Simulation summary

thermal ALD of Ni2Si on Ni-terminated δ-Ni2Si(100) (axes b < a < c) from Ni(Me-amd)2, then SiHCl3, then H2, doses: 10 Pa for 2 s then 100 Pa for 10 s then 100 Pa for 10 s, with 5 s purges, Me-amd: N,N'-dimethylacetamidinate by a mean-field microkinetic model on RPBE//rev-vdW-DF2 (worse than guessing on published processes) (remark: this model missed its lab check; growth from the precursor alone may be false; the precursor already loosens a ligand as it lands; the model has no sink for the precursor's carbon, so any that stays limits growth; unlimited, CVD-like growth from an endless supply of gas, off the film's composition) → net growth per cycle (GPC) of Ni at 200 °C 160000 atoms/nm², net growth per cycle (GPC) of Si at 200 °C 2.2 atoms/nm², net growth per cycle (GPC) of Ni at 300 °C 140000 atoms/nm², net growth per cycle (GPC) of Si at 300 °C 57 atoms/nm², net growth per cycle (GPC) of Ni at 400 °C 130000 atoms/nm², net growth per cycle (GPC) of Si at 400 °C 1600 atoms/nm²